- am-InGaZnO4, O atom (neighbours Ga at 1.86 Å (which has 4 O), Zn at 1.98 Å (4 O), Zn at 2.24 Å (4 O), In at 2.25 Å (5 O); 2.43 Å from the defect) at an O vacancy (charge +2; the missing O was bonded to 2 In, 1 Ga and 1 Zn; nearest metals Ga at 2.1 Å, In at 2.4 Å, Zn at 2.6 Å, In at 2.8 Å and Zn at 3.2 Å), broadened by 1 eV, energy scale aligned to the experimental peak of ZnO: r2SCAN with a full core hole (remark: such values missed their lab check; a learned potential made the glass; includes a lasting rearrangement of the glass) O K-edge XANES onset energy at σ = 0.25 Mb 532.03 eV, O K-edge absorption centroid position in the 528–548 eV window 538.28 eV, O K-edge XANES peak energy (peak 1 of 3) 534.8 eV, O K-edge absorption peak energy (2nd of 3 peaks) 540.9 eV, position of the 3rd of 3 oxygen K-edge X-ray absorption peaks 544.5 eV